Formula	Symmetry	System	Theory	Remark	Result
BiAlF6	#148	-	r2SCAN	-	minimum optical phonon frequency ω_min at the Γ point (imaginary modes negative) 122.8 cm^-1; mean clamped-ion dielectric constant 2.413; zero-frequency electronic refractive index (directional average) 1.553; birefringence (ne − no) 0.006
Ir2AuZn4	#65	-	r2SCAN	-	electron-phonon coupling constant λ 0.172; 300 K electron mean free path 21.95 nm
CaAgCu	#129	-	HSE06	-	density of states within about 0.2 eV of the Fermi energy 0.309 states/eV per atom
bismuth metasilicate (Bi2SiO5)	#36	+3.6% shear strain between [001] and [010]	r2SCAN	-	average nearest-neighbour interatomic distance 1.892 Å; smallest first-neighbour distance of bismuth 2.156 Å; longest Bi bond length in the first coordination shell 2.628 Å
InGaSTe	#6	-2% biaxial strain in the (001) plane	PBEsol	doubtful	mean clamped-ion dielectric constant 15.47; zero-frequency electronic refractive index (directional average) 3.934
Hf2ZrS6	#8	+2% uniaxial strain along [100]	r2SCAN	-	longest S bond length in the first coordination shell 2.655 Å; strain averaged over the two transverse directions -0.881 %
Bi4Se4ICl3	#8	-	rVV10	-	incompressibility 25 GPa
In3O2	#166	-	PBEsol	-	density of states within about 0.2 eV of the Fermi energy 0.355 states/eV per atom